Calculated properties

[transition-state theory on rev-vdW-DF2//r2SCAN+rVV10] (111) face of TiN with a complete fluorine adlayer in the bulk-continuation nitrogen sites, reaction F* + Hf(NEtMe)4 → NEtMe* + HfF(NEtMe)3 (Hf(NEtMe)4 = tetrakis(ethylmethylamido)hafnium), 0.93 nm² cell, gas at 10 Pa (remark: not checked against measurements): Arrhenius activation energy for desorption of the gaseous product at 250 °C = 0.54 eV, log10 of the desorption rate constant of the gaseous product in s⁻¹ at 250 °C = 13.0
[transition-state theory on optB88-vdW//r2SCAN+rVV10] Cu2O(100) with 5.6 bridging OH per nm² (a model of copper's native oxide), carrying the product of O-H* + Ru(EtCp)(dmpd) → O-Ru(EtCp)* + Hdmpd, reaction Ru(EtCp)* + H2 → RuH* + EtCpH, 1.43 nm² cell, gas at 10 Pa (remark: not checked against measurements; the precursor's own reaction is doubtful): Arrhenius activation energy for desorption of the gaseous product at 250 °C = 2.61 eV, log10 of the desorption rate constant of the gaseous product in s⁻¹ at 250 °C = -5.3
[transition-state theory on r2SCAN+rVV10] a-SiO2 with an OH site density of 4.1 sites/nm², reaction O-H* + Mo(MeCp)(CO)2(NO) → O-Mo(CO)2(NO)* + MeCpH (Mo(MeCp)(CO)2(NO) = dicarbonyl(methylcyclopentadienyl)(nitrosyl)molybdenum) at a full inhibitor layer of (dimethylamino)trimethylsilane (bound by SiMe3(NMe2) + H* → SiC3H9* + C2H7N; 2.8 per nm²), less one molecule per cell,, 1.45 nm² cell, gas at 10 Pa (remark: not checked against measurements; includes a rearrangement of the surface; one patch of a glass that a learned potential made; the slab has a lower form; with estimated vibrations): Arrhenius activation energy for desorption of the gaseous product at 250 °C = 0.68 eV, log10 of the attempt frequency for desorption of the volatile product in s⁻¹ at 250 °C = 17.6, log10 of the desorption rate constant of the gaseous product in s⁻¹ at 250 °C = 11.0
[transition-state theory on r2SCAN+rVV10] disordered RuO2 on Ru(0001) with an OH density of 3.8 nm⁻² (ruthenium native-oxide model), reaction C5H7O2* + H* → Hacac at a full inhibitor layer of acetylacetone (enol) (bound by Hacac + OH* → C5H7O2* + H2O; 2.5 per nm²), 1.57 nm² cell (remark: this method missed its lab check on layers' densities and losses; one patch of a glass that a learned potential made; other bonds change too): Arrhenius activation energy for desorption of the gaseous product at 250 °C = 1.18 eV, log10 of the attempt frequency for desorption of the volatile product in s⁻¹ at 250 °C = 19.6, log10 of the desorption rate constant of the gaseous product in s⁻¹ at 250 °C = 8.2
[transition-state theory on r2SCAN+rVV10] bare Mo(110), reaction C3H8N* + H2 → NMe3 + H* at a full inhibitor layer of trimethylamine (bound by NMe3 → C3H8N* + ½ H2; 3.3 per nm²), 1.54 nm² cell, gas at 10 Pa (remark: this method missed its lab check on layers' densities and losses): Arrhenius activation energy for desorption of the gaseous product at 250 °C = 0.73 eV, log10 of the attempt frequency for desorption of the volatile product in s⁻¹ at 250 °C = 17.2, log10 of the desorption rate constant of the gaseous product in s⁻¹ at 250 °C = 10.1
[transition-state theory on r2SCAN+rVV10] a-InGaZnO4 with an OH site density of 6.9 sites/nm², reaction Mo(PhEt)2 → Mo(PhEt)* + PhEt (Mo(PhEt)2 = bis(ethylbenzene)molybdenum), 1.16 nm² cell, gas at 10 Pa (remark: not checked against measurements; one patch of a glass that a learned potential made; the slab has a lower form): Arrhenius activation energy for desorption of the gaseous product at 250 °C = 0.49 eV, log10 of the attempt frequency for desorption of the volatile product in s⁻¹ at 250 °C = 16.7, log10 of the desorption rate constant of the gaseous product in s⁻¹ at 250 °C = 12.0
[transition-state theory on optB88-vdW//r2SCAN+rVV10] amorphous WO3 with 4.1 OH per nm² (a model of tungsten's native oxide), carrying the product of O-H* + Ru(EtCp)(NC4H4) → O-Ru(EtCp)* + pyrrole, reaction Ru(EtCp)* + H2 → RuH* + EtCpH, 1.46 nm² cell, gas at 10 Pa (remark: not checked against measurements; a structure isn't fully relaxed; one patch of a glass that a learned potential made; the reference surface relaxed to a lower form; with estimated vibrations): Arrhenius activation energy for desorption of the gaseous product at 250 °C = 3.26 eV, log10 of the desorption rate constant of the gaseous product in s⁻¹ at 250 °C = -12.5
[transition-state theory on ωB97M-V//r2SCAN+rVV10] amorphous HfO2 surface with 6.7 F atoms per nm², reaction F* + HfCl4 → Cl* + HfFCl3, 1.19 nm² cell, gas at 10 Pa (remark: not checked against measurements; one patch of a glass that a learned potential made; the slab has a lower form): Arrhenius activation energy for desorption of the gaseous product at 250 °C = 1.79 eV, log10 of the desorption rate constant of the gaseous product in s⁻¹ at 250 °C = 1.0
[transition-state theory on HSE06-D3(BJ)//r2SCAN+rVV10] amorphous MoO3 with 4.1 OH per nm² (a model of molybdenum's native oxide), carrying the product of Ru(dmbd)(CO)3 → Ru(dmbd)(CO)2* + CO, reaction Ru(dmbd)(CO)2* + H2 → Ru(dmbd)(CO)2(H2) (which leaves the surface), 1.46 nm² cell, gas at 10 Pa (remark: not checked against measurements; a structure isn't fully relaxed; its electronic state is in doubt; one patch of a glass that a learned potential made; the precursor's own reaction is doubtful): Arrhenius activation energy for desorption of the gaseous product at 250 °C = 1.07 eV, log10 of the desorption rate constant of the gaseous product in s⁻¹ at 250 °C = 6.2
[transition-state theory on optB88-vdW//r2SCAN+rVV10] wz-CoO(0001) with 5.7 bridging OH nm⁻², as a model of the native oxide on cobalt, reaction Ru(tmm)(CO)3 → C7H5O3Ru* + H* (by C-H scission, and then H2O leaves to the gas; Ru(tmm)(CO)3 = tricarbonyl(trimethylenemethane)ruthenium) at a full inhibitor layer of aniline (bound by aniline + OH* → C6H6N* + H2O; 3.6 per nm²), less one molecule per cell,, 1.40 nm² cell, gas at 10 Pa (remark: not checked against measurements; other bonds change too; this method nearly closes the oxide's gap; with estimated vibrations): Arrhenius activation energy for desorption of the gaseous product at 250 °C = 0.51 eV, log10 of the desorption rate constant of the gaseous product in s⁻¹ at 250 °C = 11.9
[transition-state theory on optB88-vdW//r2SCAN+rVV10] 4H-SiC(0001) surface with one OH group bonded to each topmost Si, reaction Mo(PhEt)2 → Mo(PhEt)* + PhEt (Mo(PhEt)2 = bis(ethylbenzene)molybdenum), 0.98 nm² cell, gas at 10 Pa (remark: not checked against measurements; on the hexagonally stacked one of this polytype's two terraces; the path was followed in a higher electronic state): Arrhenius activation energy for desorption of the gaseous product at 250 °C = 0.77 eV, log10 of the desorption rate constant of the gaseous product in s⁻¹ at 250 °C = 9.8
[transition-state theory on rev-vdW-DF2//r2SCAN+rVV10] amorphous Si3N4 film surface with NH2 and NH site densities of 4.3 and 4.3 nm⁻², respectively, reaction N-H* + Ru(EtCp)2 → N-Ru(EtCp)* + EtCpH (Ru(EtCp)2 = bis(ethylcyclopentadienyl)ruthenium) at a full inhibitor layer of phenol (bound by phenol → C6H5O* + H*; 1.7 per nm²), less one molecule per cell,, 1.16 nm² cell, gas at 10 Pa (remark: not checked against measurements; its edge-sharing tetrahedra may be unusually reactive; one patch of a glass that a learned potential made; the slab has a lower form; with estimated vibrations): Arrhenius activation energy for desorption of the gaseous product at 250 °C = 1.25 eV, log10 of the desorption rate constant of the gaseous product in s⁻¹ at 250 °C = 6.4
[transition-state theory on rev-vdW-DF2//r2SCAN+rVV10] hydroxylated monoclinic ZrO2(-111), with 4.5 bridging OH per nm², carrying the product of O-H* + Ru(cymene)(chd) → O-Ru(cymene)(chd·H)*, reaction Ru(cymene)(chd·H)* + H2 → RuH(cymene)* + chd·H2, 1.33 nm² cell, gas at 10 Pa (remark: not checked against measurements): Arrhenius activation energy for desorption of the gaseous product at 250 °C = 0.84 eV, log10 of the desorption rate constant of the gaseous product in s⁻¹ at 250 °C = 10.1
[transition-state theory on optB88-vdW//r2SCAN+rVV10] bare W(110), reaction C8H17S* + H2O → OctSH + OH* at a full inhibitor layer of 1-octanethiol (bound by OctSH → C8H17S* + ½ H2; 6.1 per nm²), 1.48 nm² cell, gas at 10 Pa (remark: r2SCAN+rVV10 missed its lab check on layers' densities and losses): Arrhenius activation energy for desorption of the gaseous product at 250 °C = 1.76 eV, log10 of the desorption rate constant of the gaseous product in s⁻¹ at 250 °C = 3.7
[transition-state theory on optB88-vdW//r2SCAN+rVV10] a-TiO2 (4.1 OH/nm²) bearing O-MoOCl3* from O-H* + MoOCl4 → O-MoOCl3* + HCl, reaction MoOCl3* + H2 → MoHOCl2* + HCl, 1.46 nm² cell, gas at 10 Pa (remark: not checked against measurements; one patch of a glass that a learned potential made; with estimated vibrations): Arrhenius activation energy for desorption of the gaseous product at 250 °C = 0.31 eV, log10 of the desorption rate constant of the gaseous product in s⁻¹ at 250 °C = 11.1
[transition-state theory on rev-vdW-DF2//r2SCAN+rVV10] clean platinum (111) surface, reaction [C4H9S]* + MoCl5 → Cl* + [C4H9S]MoCl4 at a full inhibitor layer of butanethiol (bound by BuSH → C4H9S* + ½ H2; 5.4 per nm²), 1.67 nm² cell, gas at 10 Pa (remark: not checked against measurements; each molecule is taken to wait as the bound ion; its electronic state is in doubt; the separated products may be too high; with estimated vibrations): Arrhenius activation energy for desorption of the gaseous product at 400 °C = 1.09 eV, log10 of the desorption rate constant of the gaseous product in s⁻¹ at 400 °C = 11.8
[transition-state theory on rev-vdW-DF2//r2SCAN+rVV10] clean copper (111) surface, reaction [C2H2N3]* + Ru(tmm)(CO)3 → [C2H2N3]Ru(tmm)(CO)2* + CO (Ru(tmm)(CO)3 = tricarbonyl(trimethylenemethane)ruthenium) at a full inhibitor layer of 1,2,4-triazole (bound by triazole → C2H2N3* + ½ H2; 5.4 per nm²), 1.48 nm² cell, gas at 10 Pa (remark: not checked against measurements; with estimated vibrations): Arrhenius activation energy for desorption of the gaseous product at 250 °C = 0.26 eV, log10 of the desorption rate constant of the gaseous product in s⁻¹ at 250 °C = 12.0
[transition-state theory on r2SCAN+rVV10] GaN(0001) with a mixed 3:1 OH:H2O termination, one group on every top Ga atom, reaction O-H* + MoF6 → O-MoF5* + HF, 1.05 nm² cell, gas at 10 Pa (remark: not checked against measurements; the polar slab has an unscreened field; the slab has a lower form): Arrhenius activation energy for desorption of the gaseous product at 250 °C = 0.93 eV, log10 of the attempt frequency for desorption of the volatile product in s⁻¹ at 250 °C = 17.2, log10 of the desorption rate constant of the gaseous product in s⁻¹ at 250 °C = 8.2
[transition-state theory on HSE06-D3(BJ)//r2SCAN+rVV10] AlN(0001), with NH2 on three in four of the top Al atoms and NH3 on the rest, carrying the product of N-H* + MoO2(acac)2 → N-MoO(OH)(acac)2*, reaction MoO(OH)(acac)2* + H2 → MoHO(OH)(acac)* + Hacac, 1.00 nm² cell, gas at 10 Pa (remark: not checked against measurements; the polar slab has an unscreened field; the precursor's own reaction is doubtful; with estimated vibrations): Arrhenius activation energy for desorption of the gaseous product at 250 °C = 0.78 eV, log10 of the desorption rate constant of the gaseous product in s⁻¹ at 250 °C = 9.7
[transition-state theory on r2SCAN+rVV10] amorphous Al2O3 with 7.2 OH per nm², reaction O-H* + MoO2Cl2 → O-MoO2Cl* + HCl at a full inhibitor layer of butylsilane (bound by SiH3(nBu) + H* → SiC4H11* + H2; 2.7 per nm²), less one molecule per cell,, 1.11 nm² cell, gas at 10 Pa (remark: not checked against measurements; one patch of a glass that a learned potential made; the separated products may be too high; the slab has a lower form; with estimated vibrations): Arrhenius activation energy for desorption of the gaseous product at 400 °C = 0.46 eV, log10 of the attempt frequency for desorption of the volatile product in s⁻¹ at 400 °C = 16.0, log10 of the desorption rate constant of the gaseous product in s⁻¹ at 400 °C = 12.6
[transition-state theory on optB88-vdW//r2SCAN+rVV10] bare C54-TiSi2(001), reaction C4H7O* + H2O → butanal + OH* at a full inhibitor layer of butanal (bound by butanal → C4H7O* + H*; 3.8 per nm²), 1.57 nm² cell, gas at 10 Pa (remark: r2SCAN+rVV10 missed its lab check on layers' densities and losses; the slab has a lower form): Arrhenius activation energy for desorption of the gaseous product at 250 °C = 1.35 eV, log10 of the desorption rate constant of the gaseous product in s⁻¹ at 250 °C = 4.6
[transition-state theory on HSE06-D3(BJ)//r2SCAN+rVV10] hydroxylated rutile SnO2(110), with 4.7 terminal OH and 4.7 bridging OH per nm², reaction O-H* + MoF6 → O-MoF5* + HF, 1.29 nm² cell, gas at 10 Pa (remark: not checked against measurements; other bonds change too; sensitive to the slab's thickness): Arrhenius activation energy for desorption of the gaseous product at 250 °C = 0.59 eV, log10 of the desorption rate constant of the gaseous product in s⁻¹ at 250 °C = 9.6
[transition-state theory on ωB97M-V//r2SCAN+rVV10] amorphous Si2N2O with surface coverages of 1.7 nm⁻² for NH2, 3.4 nm⁻² for OH and 3.4 nm⁻² for NH, reaction O-H* + RuCp2 → O-Ru(C5H5)* + CpH (RuCp2 = bis(cyclopentadienyl)ruthenium), 1.18 nm² cell, gas at 10 Pa (remark: not checked against measurements; its edge-sharing tetrahedra may be unusually reactive; one patch of a glass that a learned potential made; the slab has a lower form): Arrhenius activation energy for desorption of the gaseous product at 250 °C = 1.39 eV, log10 of the desorption rate constant of the gaseous product in s⁻¹ at 250 °C = 5.5
[transition-state theory on HSE06-D3(BJ)//r2SCAN+rVV10] amorphous Ta2O5 at an OH density of 4.7 per nm² on which Ru(dmpd)2 has reacted with a surface O-H* to give O-Ru(dmpd)* and Hdmpd, reaction Ru(dmpd)* + H2 → RuH* + Hdmpd, 1.27 nm² cell, gas at 10 Pa (remark: not checked against measurements; one patch of a glass that a learned potential made; the precursor's own reaction is doubtful; the reference surface relaxed to a lower form; the slab has a lower form): Arrhenius activation energy for desorption of the gaseous product at 250 °C = 3.17 eV, log10 of the desorption rate constant of the gaseous product in s⁻¹ at 250 °C = -10.3